First-principles data

At the r²SCAN level, RuCa4O6 in #167 shows a maximum sphere-projected spin moment of 1.14 μB, a mean spin splitting ⟨ΔEs⟩ of the filled bands (topmost 1 eV) of 0.001 eV, an avg. spin splitting (CBM to CBM + 1 eV) of 0.003 eV and an E(best non-AM order) − E(best AM order) of 4.0 meV per magnetic atom.
At the r²SCAN level, BiMn2Y5 in #140 shows a maximum sphere-projected spin moment of 3.85 μB and an E(best non-AM order) − E(best AM order) of -246 meV per magnetic atom.
At the r2SCAN+U level, MnSnF6 in P312 shows a maximum sphere-projected spin moment of 4.28 μB.
According to r2SCAN+rVV10, Gd2BaS4 in #62 has a maximum sphere-projected spin moment of 6.96 μB and an E(best non-AM order) − E(best AM order) of -0.9 meV per magnetic atom.
According to r²SCAN, IrFe in #62 has a maximum sphere-projected spin moment of 3.02 μB and an E(best non-AM order) − E(best AM order) of -143 meV per magnetic atom.
At the r²SCAN level, Fe2ZrP2 in #164 shows a maximum sphere-projected spin moment of 2.01 μB.
According to r²SCAN, CaMnFeAs2 in I-4m2 has a maximum sphere-projected spin moment of 3.52 μB.
According to r²SCAN, HfNbMn2 in I4/mmm has a maximum sphere-projected spin moment of 3.49 μB.
According to r2SCAN+U, CuZnS2O8 in #14 has a maximum sphere-projected spin moment of 0.75 μB, a mean spin splitting ⟨ΔEs⟩ of the filled bands (topmost 1 eV) of 0.017 eV, an avg. spin splitting (CBM to CBM + 1 eV) of 0.001 eV and an E(best non-AM order) − E(best AM order) of 0.0 meV per magnetic atom.
At the r²SCAN level, Al2AgSc6 in #136 shows a maximum sphere-projected spin moment of 0.23 μB and an E(best non-AM order) − E(best AM order) of -9.1 meV per magnetic atom.
According to r²SCAN, Rh5Gd8C12 in #12 has a maximum sphere-projected spin moment of 6.98 μB.
At the r2SCAN+U level, NiZn2F6 in #12 shows a maximum sphere-projected spin moment of 1.74 μB.
At the r2SCAN+U+rVV10 level, Sn2MnCaBr8 in #10 shows a maximum sphere-projected spin moment of 4.57 μB.
At the r²SCAN level, Pd6Ti5Sc in #71 shows a maximum sphere-projected spin moment of 0.77 μB.
According to r2SCAN+U, NiLi6F8 in #225 has a maximum sphere-projected spin moment of 1.72 μB.
According to r2SCAN+U, Zn3V9O16 in C2 has a maximum sphere-projected spin moment of 1.78 μB.